Calculated properties

Within HISS, fluorine incorporated in place of oxygen in the amorphous InGaZnO4 network (O site coordinated by one Zn (1.97 Å), one Ga (2.01 Å) and two In (2.11, 2.54 Å) in the pristine host) (remark: a learned potential made the glass; not checked against measurements; one site in one model; includes a lasting rearrangement of the glass; a lower form of another sort isn't counted) is found to have a (+/-) level's depth below the conduction band minimum of -0.51 eV.